## LiSr3As2H (Pnma)
DFT (r2SCAN) results
electrons per atom (filled shells, As 4s): 1.8
band centre from the valence band top (filled shells, As 4s): -9.12 eV
electrons per atom (filled shells, As 4p): 5.0
band centre from the valence band top (filled shells, As 4p): -1.01 eV
electrons per atom (filled shells, H 1s): 1.6
band centre from the valence band top (filled shells, H 1s): -3.29 eV

## Pt5Y2B (No. 8)
DFT (r2SCAN) results
electrons per atom (filled shells, Y 4d): 1.9
band centre from the Fermi level (filled shells, Y 4d): -3.72 eV
electrons per atom (filled shells, Pt 5d): 8.9
band centre from the Fermi level (filled shells, Pt 5d): -3.87 eV
electrons per atom (filled shells, B 2p): 2.6
band centre from the Fermi level (filled shells, B 2p): -5.22 eV

## PdAu2Zn8 (Imm2)
DFT (r2SCAN) results
electrons per atom (filled shells, Pd 4d): 9.6
band centre from the Fermi level (filled shells, Pd 4d): -3.48 eV
electrons per atom (filled shells, Au 5d): 9.8
band centre from the Fermi level (filled shells, Au 5d): -5.33 eV
electrons per atom (filled shells, Zn 3d): 10
band centre from the Fermi level (filled shells, Zn 3d): -7.78 eV

## Al2Ni3Sc (No. 191)
DFT (r2SCAN) results
electrons per atom (filled shells, Sc 3d): 1.8
band centre from the Fermi level (filled shells, Sc 3d): -2.08 eV
electrons per atom (filled shells, Ni 3d): 8.9
band centre from the Fermi level (filled shells, Ni 3d): -2.20 eV
electrons per atom (filled shells, Al 3p): 2.5
band centre from the Fermi level (filled shells, Al 3p): -3.66 eV

## LuRbP2O7 (No. 14)
DFT (r2SCAN) results
electrons per atom (filled shells, Rb 4p): 6.0
band centre from the valence band top (filled shells, Rb 4p): -8.53 eV
electrons per atom (filled shells, Lu 5d): 1.2
band centre from the valence band top (filled shells, Lu 5d): -3.45 eV
electrons per atom (filled shells, Lu 4f): 14
band centre from the valence band top (filled shells, Lu 4f): -1.29 eV

## GaZn2Sr4Si5 (No. 187)
DFT (r2SCAN) results
electrons per atom (filled shells, Zn 3d): 10
band centre from the Fermi level (filled shells, Zn 3d): -7.50 eV
electrons per atom (filled shells, Ga 4s): 1.1
band centre from the Fermi level (filled shells, Ga 4s): -7.69 eV
electrons per atom (filled shells, Ga 4p): 2.7
band centre from the Fermi level (filled shells, Ga 4p): -3.25 eV

## ThCu2Sr2Se5 (No. 12)
r²SCAN+rVV10 results
electrons per atom (filled shells, Cu 3d): 9.7
band centre from the valence band top (filled shells, Cu 3d): -2.02 eV
electrons per atom (filled shells, Th 6d): 2.5
electrons per atom (filled shells, Th 5f): 0.6
band centre from the valence band top (filled shells, Th 5f): -1.83 eV
electrons per atom (filled shells, Se 4p): 4.9

## Y2Be2GeO7 (P-421m)
DFT (r2SCAN) results
electrons per atom (filled shells, O 2p): 5.0
band centre from the valence band top (filled shells, O 2p): -2.07 eV

## Cr2Ti3NbP6O24 (No. 1)
r²SCAN+U results
electrons per atom (filled shells, Cr 3d): 4.3
band centre from the valence band top (filled shells, Cr 3d): -2.19 eV
electrons per atom (filled shells, Ti 3d): 2.1
band centre from the valence band top (filled shells, Ti 3d): -3.59 eV
electrons per atom (filled shells, Nb 4d): 2.6
band centre from the valence band top (filled shells, Nb 4d): -7.34 eV

## La3N2Br3 (No. 63)
r²SCAN+rVV10 results
electrons per atom (filled shells, La 5d): 1.6
band centre from the valence band top (filled shells, La 5d): -2.30 eV
electrons per atom (filled shells, La 4f): 0.2
band centre from the valence band top (filled shells, La 4f): -1.14 eV
electrons per atom (filled shells, N 2p): 3.9
band centre from the valence band top (filled shells, N 2p): -0.94 eV

## Li2CoAgH6 (P-3m1)
DFT (r2SCAN) results
electrons per atom (filled shells, Co 3d): 8.0
band centre from the valence band top (filled shells, Co 3d): -1.17 eV
electrons per atom (filled shells, Ag 4d): 9.9
band centre from the valence band top (filled shells, Ag 4d): -3.16 eV
electrons per atom (filled shells, H 1s): 1.3
band centre from the valence band top (filled shells, H 1s): -3.67 eV

## Ba2InRuO6 (Fm-3m)
DFT (r2SCAN) results
electrons per atom (filled shells, Ba 5p): 5.9
band centre from the valence band top (filled shells, Ba 5p): -11.01 eV
electrons per atom (filled shells, In 5s): 0.5
band centre from the valence band top (filled shells, In 5s): -6.44 eV
electrons per atom (filled shells, In 5p): 0.7
band centre from the valence band top (filled shells, In 5p): -4.41 eV